First-principles data

Crystal & System & Method & Remark & Result \\
\hline
methylated a-SiO2 representing SiOCH, with surface densities of 2.8 nm⁻² for Si-CH3 and 1.4 nm⁻² for OH & reaction O-H* + Ru(PhEt)(Et-chd) → O-Ru(PhEt)(Et-chd·H)* (Ru(PhEt)(Et-chd) = (1-ethyl-1,4-cyclohexadiene)(ethylbenzene)ruthenium) at a full inhibitor layer of bis(dimethylamino)dimethylsilane (bound by SiMe2(NMe2)2 + H* → SiC4H12N* + C2H7N; 0.7 per nm²), 1.45 nm² cell, gas at 10 Pa & transition-state theory on HSE06-D3(BJ)//r²SCAN+rVV10 & not checked against measurements; one patch of a glass that a learned potential made; the product can fall back, so it assumes a further step that takes 1 s; the slab may have a lower form; with estimated vibrations & log10 of the net rate per site in s⁻¹, ignoring competing reactions (150 °C) -17.7; log10 of the net rate per site in s⁻¹, ignoring competing reactions (250 °C) -17.2; log10 of the net rate per site in s⁻¹, ignoring competing reactions (350 °C) -17.0 \\
amorphous mixed oxide of indium, gallium and zinc in the atomic proportions 2:1:2 & Zn atom (neighbours O at 2.02, 2.03 and 2.06 Å; H at 1.63 Å; nearest metal Zn at 2.97 Å; 1.63 Å from the defect) at interstitial H (charge -1; as H on metal; nearest metals Zn at 1.6 Å, Ga at 1.8 Å, In at 3.0 Å, Zn at 3.5 Å and In at 3.5 Å) & HSE06 ΔSCF on r²SCAN geometries & not checked against measurements; a learned potential made the glass; usually not the lowest form at this charge; includes a lasting rearrangement of the glass; without the cell's charged background, about 0.2 eV higher per unit of positive charge & core-level Zn 2p binding-energy shift (relative to its element's mean in the defect-free film) 0.34 eV \\
amorphous oxide of In and Ga in the atomic ratio 1:2 & O atom (bonded to 1 In and 2 Ga; to 2 In and 1 Ga without the defect; 2.08 Å from the defect) at an O vacancy holding one H (charge +1; as H on metal; the missing O was bonded to 2 In and 2 Ga; nearest metals Ga at 1.8 Å, Ga at 2.2 Å, In at 2.3 Å, In at 2.7 Å and Ga at 3.5 Å) & LAK on r²SCAN geometries & such values missed their lab check; a learned potential made the glass; includes a lasting rearrangement of the glass & quadrupole coupling C_Q of ¹⁷O 4.10 MHz \\
Rh self-diffusion along the coincidence interface of Rh(111) with N-terminated wurtzite AlN(000-1) & matched at 4:3 surface cells, rotated by 30°, AlN strained by -0.1% and -0.1% & RPBE & the same calculation in r2SCAN missed its lab check; an idealized interface; may depend on the cell's width & formation energy of the Rh vacancy 0.36 eV; formation energy of the Rh self-interstitial 4.19 eV \\
TiN (100), bare & reaction [C6H13S]* + Ru(tmm)(CO)3 → [C6H13S]Ru(tmm)(CO)2* + CO (Ru(tmm)(CO)3 = tricarbonyl(trimethylenemethane)ruthenium) at a full inhibitor layer of hexanethiol (bound by HexSH → C6H13S* + ½ H2; 5.6 per nm²), less one molecule per cell,, 1.78 nm² cell, gas at 10 Pa & transition-state theory on r²SCAN+rVV10 & not checked against measurements; a higher saddle may lie on the way; an unconfirmed saddle; other bonds change too; with estimated vibrations & log10 of the reverse rate constant in s⁻¹ (250 °C) 5.7; log10 of the reaction probability per collision (250 °C) -29.7 \\
aqueous cleavage of the Si-O bond of Si(OH)3-OAs(OH)2 (a cluster model of arsenic-doped oxide) by water (helped by H3PO4) & 3 further explicit waters, etchant at 1 mol/L, associative path & r²SCAN-D4/SMD//B3LYP-D4 & this method missed its lab check & Gibbs energy barrier at 25 °C (largest rise from the reactants or any minimum reached first) 62.3 kJ/mol; log10 of the Eyring rate per bond in s⁻¹ (25 °C, 1 mol/L of etchant) 1.9 \\
an isolated pair of neutral Ar and Mn atoms & lowest electronic state found, relative to the separate atoms & scalar-relativistic CCSD(T) & not checked against measurements; less sure, as one determinant describes the pair poorly & interaction energy (0.2 Å apart) 8617.7 eV \\
gas-phase reaction SiMe3(NMe2) + NH3 → SiMe2(NH2)(NMe2) + CH4 & - & transition-state theory on CCSD(T)//PBE0-D3(BJ) & not checked against measurements; the barrier from the reactants' complex may be much higher & log10 of the rate per molecule in s⁻¹ under 100 Pa of the co-reactant (200 °C) -22.1; log10 of the rate per molecule in s⁻¹ under 100 Pa of the co-reactant (300 °C) -17.9; log10 of the rate per molecule in s⁻¹ under 100 Pa of the co-reactant (400 °C) -14.9 \\